Calculated properties

Within r2SCAN meta-GGA, orthorhombic Al₅Ni₆Ti [Immm, no. 71] is found to have an ωp of 4.22 eV, an RMS Fermi velocity of 4.12 ×10⁵ m/s, a ρ·λ of 11.9 ×10⁻¹⁶ Ω m², a lowest Drude plasma frequency of 3.43 eV, a highest plasma frequency ωp in any direction of 4.82 eV and a ρ × λ (best axis) of 9.31 ×10⁻¹⁶ Ω m². Ni3Pt4Sb [I4/mmm] was studied in r2SCAN meta-GGA, where its ωp equals 4.40 eV, its RMS Fermi velocity equals 3.31 ×10⁵ m/s, its ρ·λ equals 13.1 ×10⁻¹⁶ Ω m², its lowest Drude plasma frequency equals 4.23 eV, its highest plasma frequency ωp in any direction equals 4.71 eV and its ρ × λ (best axis) equals 12.9 ×10⁻¹⁶ Ω m². Within r2SCAN meta-GGA, monoclinic Ag₂La₄N [C2/m, no. 12] is found to have an ωp of 2.52 eV, an RMS Fermi velocity of 3.09 ×10⁵ m/s, a ρ·λ of 25.6 ×10⁻¹⁶ Ω m², a lowest Drude plasma frequency of 2.32 eV, a highest plasma frequency ωp in any direction of 2.83 eV and a ρ × λ (best axis) of 20.7 ×10⁻¹⁶ Ω m². Within r2SCAN meta-GGA, tetragonal AlZnPdRh [P4mm, no. 99] is found to have an ωp of 5.53 eV, an RMS Fermi velocity of 7.62 ×10⁵ m/s, a ρ·λ of 13.7 ×10⁻¹⁶ Ω m², a lowest Drude plasma frequency of 4.76 eV, a highest plasma frequency ωp in any direction of 5.88 eV and a ρ × λ (best axis) of 11.8 ×10⁻¹⁶ Ω m². Within r2SCAN meta-GGA, rhombohedral Rh₃Zr₂Si [R3̄m, no. 166] is found to have an ωp of 4.46 eV, an RMS Fermi velocity of 4.81 ×10⁵ m/s, a ρ·λ of 12.7 ×10⁻¹⁶ Ω m², a lowest Drude plasma frequency of 3.66 eV, a highest plasma frequency ωp in any direction of 5.74 eV and a ρ × λ (best axis) of 8.39 ×10⁻¹⁶ Ω m². Within r2SCAN meta-GGA, orthorhombic Sn₅La₃ [Cmcm, no. 63] is found to have an ωp of 2.45 eV, an RMS Fermi velocity of 3.09 ×10⁵ m/s, a ρ·λ of 27.6 ×10⁻¹⁶ Ω m², a lowest Drude plasma frequency of 2.16 eV, a highest plasma frequency ωp in any direction of 2.85 eV and a ρ × λ (best axis) of 21.3 ×10⁻¹⁶ Ω m². Within r2SCAN meta-GGA, ZrFeRh4Zn2 [P4/mmm] is found to have an ωp of 3.37 eV, an RMS Fermi velocity of 6.13 ×10⁵ m/s, a ρ·λ of 27.2 ×10⁻¹⁶ Ω m², a lowest Drude plasma frequency of 2.98 eV, a highest plasma frequency ωp in any direction of 3.55 eV and a ρ × λ (best axis) of 24.9 ×10⁻¹⁶ Ω m². Within r2SCAN meta-GGA, monoclinic Cu₃Pt₄Rh₂ [C2/m, no. 12] is found to have an ωp of 4.09 eV, an RMS Fermi velocity of 2.85 ×10⁵ m/s, a ρ·λ of 9.86 ×10⁻¹⁶ Ω m², a lowest Drude plasma frequency of 2.48 eV, a highest plasma frequency ωp in any direction of 5.53 eV and a ρ × λ (best axis) of 5.73 ×10⁻¹⁶ Ω m². trigonal Mn₄WTa [P3̄m1, no. 164] was studied in r2SCAN meta-GGA, where its ωp equals 1.61 eV, its RMS Fermi velocity equals 1.34 ×10⁵ m/s, its ρ·λ equals 27.8 ×10⁻¹⁶ Ω m², its lowest Drude plasma frequency equals 1.44 eV, its highest plasma frequency ωp in any direction equals 1.90 eV and its ρ × λ (best axis) equals 21.5 ×10⁻¹⁶ Ω m². Within r2SCAN meta-GGA, orthorhombic Au₃AgMg₂Y₃ [Amm2, no. 38] is found to have an ωp of 4.09 eV, an RMS Fermi velocity of 4.52 ×10⁵ m/s, a ρ·λ of 14.7 ×10⁻¹⁶ Ω m², a lowest Drude plasma frequency of 3.56 eV, a highest plasma frequency ωp in any direction of 4.85 eV and a ρ × λ (best axis) of 9.55 ×10⁻¹⁶ Ω m². rhombohedral Hf₄CaSe₈ [R3̄m, no. 166] was studied in r²SCAN+rVV10, where its ωp equals 3.16 eV, its RMS Fermi velocity equals 5.58 ×10⁵ m/s, its ρ·λ equals 28.2 ×10⁻¹⁶ Ω m², its lowest Drude plasma frequency equals 1.41 eV, its highest plasma frequency ωp in any direction equals 3.74 eV and its ρ × λ (best axis) equals 20.3 ×10⁻¹⁶ Ω m². Within r2SCAN meta-GGA, monoclinic AlGa₂Sr₃ [P2₁/c, no. 14] is found to have an ωp of 1.70 eV, an RMS Fermi velocity of 2.56 ×10⁵ m/s, a ρ·λ of 47.2 ×10⁻¹⁶ Ω m², a lowest Drude plasma frequency of 1.40 eV, a highest plasma frequency ωp in any direction of 1.85 eV and a ρ × λ (best axis) of 40.2 ×10⁻¹⁶ Ω m². Within r2SCAN meta-GGA, CuAgZn6 [P-6m2] is found to have an ωp of 8.40 eV, an RMS Fermi velocity of 13.3 ×10⁵ m/s, a ρ·λ of 9.73 ×10⁻¹⁶ Ω m², a lowest Drude plasma frequency of 8.38 eV, a highest plasma frequency ωp in any direction of 8.45 eV and a ρ × λ (best axis) of 9.29 ×10⁻¹⁶ Ω m². Within r2SCAN meta-GGA, orthorhombic PdRuZr₄ [Cmmm, no. 65] is found to have an ωp of 3.71 eV, an RMS Fermi velocity of 3.77 ×10⁵ m/s, a ρ·λ of 14.7 ×10⁻¹⁶ Ω m², a lowest Drude plasma frequency of 2.99 eV, a highest plasma frequency ωp in any direction of 4.22 eV and a ρ × λ (best axis) of 11.2 ×10⁻¹⁶ Ω m². orthorhombic AlZnAg₃Mg [Cmcm, no. 63] was studied in r2SCAN meta-GGA, where its ωp equals 7.54 eV, its RMS Fermi velocity equals 12.0 ×10⁵ m/s, its ρ·λ equals 10.7 ×10⁻¹⁶ Ω m², its lowest Drude plasma frequency equals 7.45 eV, its highest plasma frequency ωp in any direction equals 7.67 eV and its ρ × λ (best axis) equals 10.4 ×10⁻¹⁶ Ω m². rhombohedral Rh₂SrSb [R3̄m, no. 166] was studied in r2SCAN meta-GGA, where its ωp equals 3.36 eV, its RMS Fermi velocity equals 4.30 ×10⁵ m/s, its ρ·λ equals 20.7 ×10⁻¹⁶ Ω m², its lowest Drude plasma frequency equals 0.92 eV, its highest plasma frequency ωp in any direction equals 4.06 eV and its ρ × λ (best axis) equals 14.4 ×10⁻¹⁶ Ω m².